r2SCAN predicts that a neutral gallium vacancy in pyroxene-type BiGaO3 has a change of the net moment by a vacancy of 1 μB. r²SCAN+U gives a neutral nickel vacancy in Ni31MnO32 in Immm, No. 71 a change of the net moment by a vacancy of 0.00 μB. r2SCAN gives a neutral oxygen vacancy in La4CuAl3O12 in P-1, No. 2 a change of the net moment by a vacancy of 0.00 μB. r2SCAN predicts that a neutral gallium vacancy in Cs4Li4Cu2Ga2Se5S3 in P2, No. 3 has a change of the net moment by a vacancy of 3 μB. r2SCAN gives a neutral nickel vacancy in TaNiPt in Ama2, No. 40 a change of the net moment by a vacancy of 0.00 μB. r2SCAN predicts that a neutral Ag vacancy in KBaAgSnTe4 in I222 has a change of the net moment by a vacancy of 0.00 μB. r2SCAN gives a neutral oxygen vacancy in Ta2Te3O14 in P21/c, No. 14 a change of the net moment by a vacancy of 0.00 μB. r2SCAN gives a neutral nickel vacancy in NiPt2 in Pnma, No. 62 a change of the net moment by a vacancy of -1.39 μB. r²SCAN+rVV10 gives a neutral sulfur vacancy in PdThS3 in Pnma, No. 62 a change of the net moment by a vacancy of 0.00 μB. r2SCAN gives a neutral nitrogen vacancy in ordered Hf1.5Zr0.5N in C2/m, No. 12 a change of the net moment by a vacancy of 0.00 μB. r²SCAN+rVV10 predicts that a neutral zinc vacancy in Rb2CdZnH2Te2 in Pmc21, No. 26 has a change of the net moment by a vacancy of 0.00 μB. r2SCAN predicts that a neutral molybdenum vacancy in Ti8Mo9Al47 in Pmmm, No. 47 has a change of the net moment by a vacancy of -1.38 μB.